HSE06+D3(BJ) predicts that the neutral oxygen interstitial (O_i) in WMo2VS8 (tungsten molybdenum vanadium sulfide) (space group P-6m2) (36-atom cell) has a density of states within about 0.4 eV of the Fermi level of 0.038 states/eV per atom, a spin polarisation near the Fermi level of 1.51 %, a net spin moment of the cell of 3.025 μB and a largest spin moment on one atom of 1.086 μB.
PBEsol predicts that La2Cu2Al3Ga3 (space group C2) has a density of states within about 0.4 eV of the Fermi level of 0.294 states/eV per atom, a shear modulus (Hill average) of 57.64 GPa, a Young's modulus (Hill average) of 142.5 GPa, a highest zone-centre vibration of the computed cell of 317.9 cm⁻¹, an energy of mixing from LaCuGa3 and LaCuAl3 in the I4mm structure of -32.74 meV/atom and a Poisson's ratio (Hill average) of 0.236.
WC gives lanthanum-site zirconium (ZrLa) in La2Cu2O5 (lanthanum copper oxide) (space group P42/m) (1 in 8) a density of states within about 0.4 eV of the Fermi level of 0.362 states/eV per atom.
vdW-DF3-opt2 predicts that neutral antisite silver on the hafnium sublattice (AgHf) in Hf-Pd-Ag compound HfPd2Ag (space group P4/mmm) (32-atom cell) has a density of states within about 0.4 eV of the Fermi level of 0.344 states/eV per atom.